DFT-HSE06 run on interstitial of Ti within the atomic layer of free-standing single-layer TiS3 (remark: depends on the cell's size; the same atoms are lower as another defect; not checked against measurements) finished: formation energy when neutral (from hcp Ti) = -0.36 eV, formation energy when neutral (Ti-rich) = -0.36 eV, formation energy when neutral (S-rich) = 4.12 eV
r²SCAN+rVV10 run on vacancy of B beside O on N's site in free-standing monolayer h-BN (remark: not checked against measurements) finished: formation energy when neutral (from O2 gas, α-B and N2 gas) = 5.31 eV
r²SCAN+rVV10 run on OH on Te's site in free-standing monolayer 2H-WTe2 (remark: the same atoms are lower as another defect; not checked against measurements) finished: formation energy when neutral (from O2 gas, H2 gas and solid Te) = -1.43 eV
rev-vdW-DF2 run on As on Se's site in free-standing monolayer 1T-HfSe2 (remark: depends on the cell's size; not checked against measurements) finished: formation energy when neutral (from solid As and solid Se) = 2.02 eV
rev-vdW-DF2 run on Pt substituting for Se in free-standing monolayer InSe (remark: not checked against measurements) finished: formation energy when neutral (from fcc Pt and solid Se) = 2.10 eV
rev-vdW-DF2 run on Si_W with an adjacent S vacancy in freestanding single-layer 2H-WS2 (remark: a lower bound, as the guest's own compounds aren't counted; not checked against measurements) finished: formation energy when neutral (W-rich, with Si from diamond-structure Si) = 4.32 eV, formation energy when neutral (S-rich, with Si from diamond-structure Si) = 3.08 eV
rev-vdW-DF2 run on V_Se–C_Se vacancy–substitution complex, coplanar, in isolated monolayer 2H-MoSe2 (remark: not checked against measurements) finished: formation energy when neutral (from graphite and solid Se) = 5.78 eV
DFT-HSE06 run on 2% biaxially tensile-strained free-standing ML 2H-WSe2 containing one Mo_W defect (remark: not checked against measurements) finished: formation energy when neutral (from bcc Mo and bcc W) = -0.38 eV
rev-vdW-DF2 run on single aluminum atom adsorbed on a suspended SnO monolayer (remark: the same atoms are lower as another defect; depends on the cell's size; not checked against measurements) finished: formation energy when neutral (from fcc Al) = 1.04 eV
r²SCAN+rVV10 run on V_Te–C_Te vacancy–substitution complex, coplanar, in isolated monolayer 2H-MoTe2 (remark: not checked against measurements) finished: formation energy when neutral (from graphite and solid Te) = 5.04 eV
DFT-HSE06 run on ZrNCl (β form, freestanding monolayer) with P in place of one Cl atom (remark: not checked against measurements) finished: formation energy when neutral (from black P and Cl2 gas) = 4.62 eV
DFT-HSE06 run on NO on Se's site in free-standing monolayer 1T-PtSe2 (remark: depends on the cell's size; a hybrid suits the metal reservoir poorly; a lower bound, as the guest's own compounds aren't counted; not checked against measurements) finished: formation energy when neutral (Pt-rich, with N from N2 gas and O from O2 gas) = 1.18 eV, formation energy when neutral (Se-rich, with N from N2 gas and O from O2 gas) = 1.96 eV